Computed values

[DFT-r2SCAN] Si (Fd-3m), V on Si's site at the 90° Shockley partial, Burgers vector 1/6⟨112⟩, line along ⟨110⟩, glide plane (111), core structure: glide set, with the single-period reconstruction, one defect per 15.4 Å of line: distance between V and its closest neighboring atom at the core, charge 0 = 2.43 angstrom, Löwdin Q(V), core site, charge state 0 = 0.69 e, local magnetic moment of V at the dislocation core, charge state 0 (Hirshfeld partitioning) = 1.34 μ_B, core-centre distance of the minimum-energy site, charge 0 = 0.8 angstrom, excess Voronoi volume, in the undecorated dislocation core, of the lowest-energy site for defect charge 0 = -1.2 %